DFT results

- amorphous InGaZnO4, O atom (of a hydroxyl; neighbours In at 2.05 Å (which has 5 O), In at 2.15 Å (6 O); H at 0.999 Å; 1.0 Å from the defect) at an O vacancy holding two H (charge +2; as one H on metal and a hydroxyl; the missing O was bonded to 3 In and 1 Zn; nearest metals Zn at 1.7 Å, In at 2.2 Å, In at 2.3 Å, In at 2.5 Å and Zn at 3.0 Å): LAK on r²SCAN geometries (remark: such values missed their lab check; a learned potential made the glass) C_Q(¹⁷O) 5.50 MHz, EFG asymmetry parameter η 0.52
- BHBr2* on Mo(110): rev-vdW-DF2 (remark: some starts fell apart, so it may be short-lived) ΔZPE of adsorption -0.01 eV, Bader charge on the adsorbate (net) -0.81 e, work function change upon adsorption at one adsorbate per 1.12 nm² -0.24 eV, maximum harmonic vibrational wavenumber of the adsorbate 1936 cm⁻¹
- reaction RuCp2* → Ru(cyclo[CCHCHCHCH])(Cp)* + H* on Ru(0001) precovered with 10.1 H per nm², in-plane cell area 1.59 nm²: harmonic transition-state theory on r²SCAN+rVV10//rev-vdW-DF2 (remark: the same calculation in rev-vdW-DF2 missed its lab check on clean surfaces' barriers; the search may have missed a lower arrangement of the layer; may be too fast, as any rise to the separated fragments isn't counted) log10 of the rate constant of the forward reaction in s⁻¹ at 200 °C 12.7, log10 of the rate constant of the forward reaction in s⁻¹ at 300 °C 12.7, log10 of the rate constant of the forward reaction in s⁻¹ at 400 °C 12.7
- Te(SiMe3)2 adsorbed on α-cristobalite SiO2(101) with 4.9 single silanols per nm², coverage 0.61 per nm², intact: r²SCAN+rVV10 E_def,surf 0.12 eV, ΔE_def of the adsorbate 0.02 eV, interaction energy of the deformed adsorbate and surface -1.00 eV, nonlocal dispersion component of E_ads -0.49 eV
- monoclinic HfO2 (P21/c), Bi on Hf's site, net spin 1 μB at charge 0 and 0 μB at charge -1: hybrid DFT (HSE06) (remark: one charge is never the lowest (negative U); such barriers missed their lab check, and real ones can be far lower) height of the crossing point above the initial-state minimum in the configuration coordinate diagram, electron capture at q = 0 1.90 eV, electron capture barrier from Marcus theory (initial charge state 0) 2.20 eV
- amorphous 1:3:6 indium-gallium-zinc oxide, Zn atom (bonded to 4 O; 3.72 Å from the defect) at interstitial H (charge -1; as a hydroxyl; nearest metals Zn at 2.4 Å, Zn at 2.5 Å, Zn at 2.6 Å, Ga at 2.6 Å and Zn at 3.0 Å): HSE06 on r²SCAN geometries (remark: such values missed their lab check; a learned potential made the glass; metals trap two of the electrons, and in HSE06 such forms are almost never as stable as charge +1; includes a lasting rearrangement of the glass) ⁶⁷Zn quadrupole coupling constant (C_Q) 23.3 MHz